When monoclinic thallium protactinium fluoride (Tl₂PaF₇) (space group C2/c) is calculated with DFT-r2SCAN, the formation energy is -3.29 eV/atom.

We ran DFT-r2SCAN on orthorhombic gadolinium lutetium oxide (Gd₇LuO₁₂) (space group I2₁2₁2₁) and found that its formation energy is -3.73 eV/atom.

When tetragonal potassium aluminum fluoride (K₂AlF₅) (space group P4/mmm) is calculated with DFT-r2SCAN, the formation energy is -3.52 eV/atom.

We ran DFT-r2SCAN on monoclinic strontium copper zirconium selenide (Sr₂Cu₂ZrSe₅) (space group C2/m) and found that its formation energy is -1.48 eV/atom.

When monoclinic lead titanium oxide (PbTiO₃) (space group P2₁/m) is calculated with DFT-r2SCAN, the formation energy is -2.52 eV/atom. As measured, PbTiO3 (distorted CaTiO3 type, P4mm) has a formation enthalpy of -286.5 kcal/mol (298 K).

When triclinic barium lanthanum gallium sulfide (Ba₂LaGaS₅) (space group P1̄) is calculated with r2SCAN+rVV10, the formation energy is -2.09 eV/atom.

When cubic intermetallic Sr₄Bi₃ (space group I4̄3d) is calculated with r2SCAN+rVV10, the formation energy is -1.10 eV/atom.

When cubic palladium selenide (PdSe₂) (space group Pa3̄) is calculated with DFT-r2SCAN, the formation energy is -0.28 eV/atom.

We ran r2SCAN+rVV10 on tetragonal Mg₅Te₄S (space group I4̄m2) and found that its formation energy is -1.12 eV/atom.

When monoclinic calcium cobalt manganese oxide (Ca₃CoMnO₆) (space group C2/c) is calculated with r2SCAN+U, the formation energy is -2.62 eV/atom.

We ran r2SCAN+rVV10 on rhombohedral Tl₃ZrSb₃S₈ (space group R3̄m) and found that its formation energy is -0.67 eV/atom.

We ran DFT-r2SCAN on monoclinic Ag₂Zn₂TeO₆ (space group C2/m) and found that its formation energy is -1.05 eV/atom.

When NH4Co(HCO2)Cl2 (space group C2/c) is calculated with r2SCAN+U+rVV10, the formation energy is -0.88 eV/atom.

We ran DFT-r2SCAN on monoclinic cadmium zinc sulfide (CdZn₂S₃) (space group Cc) and found that its formation energy is -0.91 eV/atom.

When monoclinic CuInTeS (space group Cc) is calculated with r2SCAN+rVV10, the formation energy is -0.46 eV/atom.

We ran r2SCAN+U on trigonal strontium iron tin oxide (Sr₃Fe₂SnO₉) (space group P3̄m1) and found that its formation energy is -2.31 eV/atom.

We ran r2SCAN+rVV10 on orthorhombic rubidium silver tantalum sulfide (Rb₂AgTaS₄) (space group Fddd) and found that its formation energy is -1.21 eV/atom.

We ran DFT-r2SCAN on monoclinic thallium vanadium sulfide (TlV₅S₈) (space group Cm) and found that its formation energy is -1.17 eV/atom.

When triclinic magnesium vanadium oxide (Mg₈V₅O₁₆) (space group P1) is calculated with r2SCAN+U, the formation energy is -2.78 eV/atom.

We ran r2SCAN+rVV10 on rhombohedral MgAl₂Se₂S₂ (space group R3̄m) and found that its formation energy is -1.28 eV/atom.

When monoclinic mercury cadmium telluride (Hg₂CdTe₃) (space group Cc) is calculated with r2SCAN+rVV10, the formation energy is -0.28 eV/atom.

We ran r2SCAN+U on Ba3CoRu2O9 (space group Cmcm) and found that its formation energy is -2.18 eV/atom.

When rhombohedral BaMg₃(CO₃)₄ (space group R32) is calculated with DFT-r2SCAN, the formation energy is -2.23 eV/atom.

When monoclinic SrTiSiO₅ (space group C2/c) is calculated with DFT-r2SCAN, the formation energy is -3.31 eV/atom.